Computed values

clean TiN(100) surface, surface Ti atom (bonded to 5 N, and to C of the adsorbate; 0.1 Å below the adsorbate-free surface's top heavy atom) beside intact adsorbed GaMe3, adsorption density 0.86 nm⁻²; RPBE ΔSCF on r²SCAN+rVV10 geometries (remark: its lab check passed, but had no case like this; its calibration, in a metal, may not carry over); E_B(Ti 2p3/2) (E_F = 0, calibrated to one experimental line): 454.81 eV
TiN(001)/a-HfO2/TiN(001) MIM structure with 5.2 added oxygen atoms per nm², Ti atom (bonded to 2 O at 1.85 to 2.20 Å and 4 N at 2.07 to 2.15 Å; bonded to the added O; in the electrode's outer plane) at O on N's site (in the electrode's outer plane) in a stack; LAK ΔSCF on r²SCAN geometries (remark: atoms' shifts narrowly missed their lab check; one small model of the interface; the stack has a lower, rebuilt form); E_B(Ti 2p3/2) relative to E_F, calibrated to one measured peak: 455.63 eV; ΔE_B(Ti 2p) relative to the electrode-interior average without the defect: 0.70 eV
monoclinic ZrO2(010) between TiN(001) electrodes, mean line of the regular Ti atoms inside the electrode in a stack; PBEsol ΔSCF on r²SCAN geometries (remark: one small model of the interface; the stack has a lower, rebuilt form); E_B(Ti 2p3/2) relative to E_F, calibrated to one measured peak: 455.56 eV
bare (001) surface of C54-TiSi2, surface Ti atom (bonded to 8 Si, and to C of the adsorbate; level with the adsorbate-free surface's top heavy atom) beside intact adsorbed pyridine, adsorption density 0.64 nm⁻²; RPBE ΔSCF on r²SCAN+rVV10 geometries (remark: its lab check passed, but had no case like this; the thin slab distorts; the surface is metastable, as it has a lower form; its calibration, in a metal, may not carry over); E_B(Ti 2p3/2) (E_F = 0, calibrated to one experimental line): 453.86 eV
clean (101) face of TiO2 in the anatase structure, surface Ti atom (bonded to 5 O, and to N of the adsorbate; 0.8 Å below the adsorbate-free surface's top heavy atom; one of 2 alike) beside the adsorbed product of the step Hf(NMe2)4 → Hf(NMe2)3* + NMe2*, adsorption density 0.86 nm⁻²; PBEsol ΔSCF on r²SCAN+rVV10 geometries (remark: its lab check passed, but had no case like this; its calibration, in a metal, may not carry over; the product may have lower forms; less sure, as electrons probably drifted into a level that the hole pulls down; less sure for a transition metal in a compound); Ti 2p3/2 binding energy (referenced to the vacuum level of the adsorbate-free surface, calibrated to one measured line): 462.76 eV
hydroxylated monoclinic HfO2(-111), with 2.3 terminal OH and 2.3 bridging OH per nm², Ti atom (in Cl3Ti; bonded to 3 Cl, and to 2 O of the surface) of the adsorbed product of the step O-H* + TiCl4 → O-TiCl3* + HCl, coverage 0.76 per nm²; PBEsol ΔSCF on r²SCAN+rVV10 geometries (remark: its lab check passed, but had no case like this; its calibration, in a metal, may not carry over; the product may have lower forms; less sure, as electrons probably drifted into a level that the hole pulls down; less sure for a transition metal in a compound); Ti 2p3/2 binding energy (referenced to the vacuum level of the adsorbate-free surface, calibrated to one measured line): 462.26 eV
α-Al2O3 (0001) (hydroxylated, bridging OH: 15.3 nm⁻²), Ti atom (in Cl3Ti; bonded to 3 Cl, and to 3 O of the surface) of the adsorbed product of the step O-H* + TiCl4 → O-TiCl3* + HCl, adsorption density 0.73 nm⁻²; HSE06 ΔSCF on r²SCAN+rVV10 geometries (remark: its lab check passed, but had no case like this; its calibration, in a metal, may not carry over; the product may have lower forms; less sure, as electrons probably drifted into a level that the hole pulls down; less sure for a transition metal in a compound); Ti 2p3/2 binding energy (referenced to the vacuum level of the adsorbate-free surface, calibrated to one measured line): 462.19 eV